DFT results

When Ga5As3S3 in Cm (temperature: 300, grain: 20) is calculated with r2SCAN+rVV10, the lattice thermal conductivity along c at 300 K by the Boltzmann equation in r2SCAN is 13.78 W/(m K).
When Cs<sub>2</sub>LiNbTe<sub>4</sub> (001) in Fddd, orthorhombic is calculated with r2SCAN+rVV10, the ionization potential is 4.4 eV.
We ran anisotropic Eliashberg theory in r2SCAN on rocksalt ZrN and found that its superconducting temperature by anisotropic Eliashberg theory in r2SCAN, with any correction for spin-orbit coupling is 14.3 K.
We ran r2SCAN with independent particles and HSE06's gap, at 589 nm on BaZnGaF<sub>7</sub> in P2<sub>1</sub>/c, monoclinic (gap: HSE06, wavelength: 589, thickness: 500) and found that its refractive index at 589 nm, if that lies below the direct gap is 1.512 and its birefringence at 589 nm, if that lies below the direct gap is 0.012.
We ran DFT-r2SCAN on Al<sub>6</sub>IrO<sub>12</sub> in R-3, rhombohedral and found that its largest atomic moment is 1.07 μB, its magnetisation is 0.00 T and its lead of parallel spins over the best other order is -26 meV per magnetic atom.
When ZrMn<sub>6</sub>Ge<sub>6</sub> in P6/mmm, hexagonal is calculated with DFT-r2SCAN, the density is 7.74 g/cm³, the energy above competing phases is 4 meV/atom, the cohesive energy is 4.00 eV/atom and the states at Fermi level is 0.27 per eV per atom.
We ran r2SCANh, of the electrons alone, at long wavelengths on Cu2HgSiSeS3 in Cm and found that its birefringence is 0.164 and its refractive index is 2.762.
We ran r2SCAN+rVV10 on TaI<sub>2</sub>Br<sub>2</sub> (010) in Immm, orthorhombic and found that its surface energy is 0.2 J/m².
When CaAu3Si in P4/nmm is calculated with r2SCAN, from the optical spectrum, the plasma energy of the free electrons is 5.53 eV.
When stannite Cu2CdSiTe4 in I-42m is calculated with DFT-r2SCAN, the lattice thermal conductivity along a at 300 K by the Boltzmann equation in r2SCAN is 5.32 W/(m K), the lattice thermal conductivity along b at 300 K by the Boltzmann equation in r2SCAN is 5.32 W/(m K), the lattice thermal conductivity along c at 300 K by the Boltzmann equation in r2SCAN is 4.11 W/(m K), the free path beyond which half of the heat is carried at 300 K by the Boltzmann equation in r2SCAN is 117.2 nm, the mean lattice thermal conductivity with one isotope of each element at 300 K by the Boltzmann equation in r2SCAN is 5.00 W/(m K) and the share of the heat-carrying phonons' scattering that is by four-phonon collisions at 300 K by the Boltzmann equation in r2SCAN is 16.6 %.
When Y4PtTe in Pnma is calculated with G₀W₀@r2SCAN, the lifetime of electrons at 2 eV by G0W0 is 3.33 fs, the inelastic mean free path of electrons at 2 eV by G0W0 is 0.6 nm, the inelastic mean free path of electrons at 5 eV by G0W0 is 0.2 nm, the lifetime of holes at 2 eV by G0W0 is 1.9 fs and the inelastic mean free path of holes at 2 eV by G0W0 is 0.7 nm.
We ran r2SCAN+rVV10 on the (010) surface of Cs4P2Se9 in C2/c and found that its ionization potential is 4.4 eV.
We ran DFT-r2SCAN on MnP-type NiGe (101) (ISPIN = 1) and found that its work function is 4.9 eV.
When Mn<sub>2</sub>FeAl<sub>4</sub> in C2/m, monoclinic is calculated with DFT-r2SCAN, the net magnetic moment is 0.0 μB per atom.
When HfNbInC in P-6m2 (spin-orbit: if heavy) is calculated with the Boltzmann equation for a metal (on r2SCAN's electron-phonon coupling, with PBEsol's spin-orbit correction), the phonon-limited resistivity at 300 K in r2SCAN, with any correction for spin-orbit coupling is 35.83 μΩ cm, the phonon-limited resistivity at 300 K along the best direction is 29.86 μΩ cm, the ratio of the highest to the lowest resistivity by direction is 2.00, the mean free path of electrons at 300 K in r2SCAN, with any correction for spin-orbit coupling is 7.8 nm, the Drude lifetime of the electrons at 300 K in r2SCAN, with any correction for spin-orbit coupling is 14.2 fs and the resistivity at 300 K of a square wire 8 nm wide in r2SCAN, with any correction for spin-orbit coupling is 51.4 μΩ cm.
When TiSnTe<sub>4</sub> in Cmc2<sub>1</sub>, orthorhombic is calculated with r2SCAN+rVV10, the lattice thermal conductivity along a at 300 K by the Boltzmann equation in r2SCAN is 3.77 W/(m K), the lattice thermal conductivity along b at 300 K by the Boltzmann equation in r2SCAN is 0.61 W/(m K), the lattice thermal conductivity along c at 300 K by the Boltzmann equation in r2SCAN is 1.23 W/(m K), the free path beyond which half of the heat is carried at 300 K by the Boltzmann equation in r2SCAN is 24.9 nm, the mean lattice thermal conductivity with one isotope of each element at 300 K by the Boltzmann equation in r2SCAN is 1.89 W/(m K) and the share of the heat-carrying phonons' scattering that is by four-phonon collisions at 300 K by the Boltzmann equation in r2SCAN is 8.7 %.